Calculated properties

At the r2SCAN meta-GGA level, Ba2IrGa7 (P-4m2) shows a barium electric field gradient (EFG) asymmetry parameter of 0.06, a principal EFG component Vzz at the Ir site of 14.7 ×10²¹ V/m² and an iridium electric field gradient (EFG) asymmetry parameter of 0.00. At the r2SCAN meta-GGA level, monoclinic intermetallic V2MoPt8 (C2/m, #12) shows a molybdenum electric field gradient (EFG) asymmetry parameter of 0.08. At the r2SCAN meta-GGA level, TaNiPt6 (Fmmm) shows a tantalum electric field gradient (EFG) asymmetry parameter of 0.24 and a nickel electric field gradient (EFG) asymmetry parameter of 0.07. At the r2SCAN+rVV10 level, orthorhombic RbTl2IrBr6 (rubidium thallium iridium bromide) (Pmmn, #59) shows a rubidium electric field gradient (EFG) asymmetry parameter of 0.11 and a thallium electric field gradient (EFG) asymmetry parameter of 0.06. According to r2SCAN meta-GGA, tetragonal ScCoIrSi2 (scandium cobalt iridium silicide) (I-4m2, #119) has a silicon electric field gradient (EFG) asymmetry parameter of 0.64. According to r2SCAN meta-GGA, Ti2PdPtZn4 (P-4m2) has a platinum electric field gradient (EFG) asymmetry parameter of 0.00. At the r2SCAN+rVV10 level, monoclinic C10H8Br2HgN2S2 (C2/c, #15) shows a nitrogen electric field gradient (EFG) asymmetry parameter of 0.18, a principal EFG component Vzz at the Hg site of -28.5 ×10²¹ V/m² and a mercury electric field gradient (EFG) asymmetry parameter of 0.12. At the r2SCAN meta-GGA level, orthorhombic intermetallic MoCr2Ir5 (Fmm2, #42) shows a molybdenum electric field gradient (EFG) asymmetry parameter of 0.22. According to r2SCAN+rVV10, orthorhombic LiHgCl3 (lithium mercury chloride) (Cmc2_1, #36) has a lithium electric field gradient (EFG) asymmetry parameter of 0.17, a principal EFG component Vzz at the Hg site of -27.9 ×10²¹ V/m² and a mercury electric field gradient (EFG) asymmetry parameter of 0.49. At the r2SCAN meta-GGA level, tetragonal YPtCuSi2 (yttrium platinum copper silicide) (I-4m2, #119) shows a silicon electric field gradient (EFG) asymmetry parameter of 0.94. At the r2SCAN meta-GGA level, VRh2Pt8 (C2/m) shows a rhodium electric field gradient (EFG) asymmetry parameter of 0.11. According to r2SCAN meta-GGA, orthorhombic intermetallic Ta2VPt (Ama2, #40) has a vanadium electric field gradient (EFG) asymmetry parameter of 0.10, a principal EFG component Vzz at the Pt site of -4.50 ×10²¹ V/m² and a platinum electric field gradient (EFG) asymmetry parameter of 0.42. According to r2SCAN meta-GGA, trigonal AgIr2O6 (silver iridium oxide) (P-31m, #162) has a silver electric field gradient (EFG) asymmetry parameter of 0.09, a principal EFG component Vzz at the Ir site of -4.27 ×10²¹ V/m², an iridium electric field gradient (EFG) asymmetry parameter of 0.92, an Ir quadrupolar coupling constant CQ (absolute value) of 84.3 MHz and a highest-frequency Ir NQR line of 47.7 MHz. At the r2SCAN meta-GGA level, orthorhombic intermetallic Sr2Rh2Ir (Immm, #71) shows a rhodium electric field gradient (EFG) asymmetry parameter of 0.32. According to r2SCAN+U, NiIr2O6 (P42/mnm) has a nickel electric field gradient (EFG) asymmetry parameter of 0.13, a principal EFG component Vzz at the Ir site of -20.8 ×10²¹ V/m² and an iridium electric field gradient (EFG) asymmetry parameter of 0.27. At the r2SCAN+rVV10 level, monoclinic Tl3InNp2S6 (thallium indium neptunium sulfide) (C2/m, #12) shows an indium electric field gradient (EFG) asymmetry parameter of 0.11.